Mn2FePd9 (P-3m1) by PET-OMat-S (machine-learned potential) -> bulk modulus 149 GPa
TbLiS$_{2}$ (R$\bar{3}$m, #166) by PBEsol -> magnetic moment 1.50 μB/atom
ZnV2O6 (C2) by SOGGA -> strong-absorption edge at α = 10 × 10⁴ cm⁻¹ 2.966 eV, reflectance at 589 nm 19.92 %, RI at 589 nm 2.612, optical constant k at λ = 589 nm 0.000, RI at 193 nm 1.571, optical constant k at λ = 193 nm 1.641
C$_{7}$H$_{7}$FO$_{4}$ (P$\bar{1}$, #2) by r2SCAN+D4 (remark: doubtful) -> hole conductivity effective mass (directional harmonic mean) 3.584 m_e
Ta2W2Ru (I4/mmm) by HSE06 -> volume per atom 16.1 A^3/atom
hexachlorobenzene (P2$_{1}$/c, #14) by HSE06+BSE -> ground-state direct-exciton binding energy 1.702 eV, refractive index n at 589 nm with electron-hole interaction 1.915
SrPd$_{2}$Si$_{2}$ (P4/nmm, #129), shear strain of +1.12% between the [001] and [110] directions by r2SCAN -> calculated electronic band gap 0.00 eV
Y$_{3}$Ni$_{4}$Si$_{4}$ (Immm, #71) by PBE -> formation enthalpy -0.79 eV per atom
VSn3S7Se (P3m1), -1% biaxial strain in the (0001) plane by rVV10 -> volume per atom 22.5 A^3/atom
RaPdCl$_{6}$ (R$\bar{3}$m, #166) by PBEsol -> θ$_{D}$ from elastic constants 176.1 K
cadmium selenide (P6$_{3}$/mmc, #194) by rev-vdW-DF2 -> bulk modulus 50 GPa; vs experiment: CdSe (P63mc): bulk modulus 53 GPa
Cs$_{3}$NbO$_{4}$ (I$\bar{4}$2m, #121) by LDA (remark: doubtful: it includes the strain energy of another functional's geometry) -> formation enthalpy -2.40 eV per atom
AlNi$_{2}$Cu$_{5}$ (C2/m, #12) by PET-OMat-S (machine-learned potential) -> formation enthalpy -0.13 eV per atom
molybdenum diphosphide (Cmc2$_{1}$, #36) by HSE06 (remark: doubtful: it includes the strain energy of another functional's geometry) -> formation enthalpy -0.61 eV per atom
Fe$_{3}$Ir (P4/mmm, #123), (001) biaxial strain, ε = +3.6% by PBEsol -> magnetic moment 2.16 μB/atom
Cs2ScI5 (P4/mmm), -0.75% uniaxial strain along [001] by PBEsol -> volume per atom 47.5 A^3/atom